{"compound": "palladium platinum sulfide PdPtS2", "space_group": "No. 12", "method": "PBE+D3(BJ)", "mass density [g/cm3]": 8.885, "mean distance to the closest neighbouring atom [Å]": 2.304, "a-axis length [Å]": 12.47, "lattice constant b [Å]": 3.581, "unit cell dimension c [Å]": 6.201, "angle between the a and c axes of the conventional cell [°]": 99.24}
{"compound": "S3 Se1 Zn4", "space_group": "No. 156", "system": "-2% uniaxial strain along [11-20]", "method": "PBEsol", "calculated min. direct gap [eV]": 1.451}
{"compound": "intermetallic Fe2PtPd", "space_group": "No. 139", "method": "PBEsol", "average volume per atom [Å3/atom]": 13.3}
{"compound": "cesium lithium vanadium sulfide Cs2LiVS4", "space_group": "No. 70", "method": "LDA", "direction-averaged hole mass m_h (harmonic mean) [m0]": 1.824}
{"compound": "TaVO5", "space_group": "Pmc21", "system": "on the lattice of TaNbO5", "method": "r2SCANh", "calculated min. direct gap [eV]": 2.600}
{"compound": "L12 ScAl3", "space_group": "Pm-3m", "method": "r2SCAN", "average DOS within approximately ±0.2 eV of the Fermi level [states/eV per atom]": 0.301, "average band velocity magnitude at E_F [10⁵ m/s]": 7.840}
{"compound": "barium lead ruthenium oxide BaPbRu2O6", "space_group": "No. 44", "method": "SevenNet-0 (machine-learned potential)", "remark": "without LO-TO splitting", "ω_max(Γ) [1/cm]": 495}
{"compound": "In2PbHfO4", "space_group": "P-3m1", "method": "MACE-MPA-0 (machine-learned potential)", "average volume per atom [Å3/atom]": 22.6}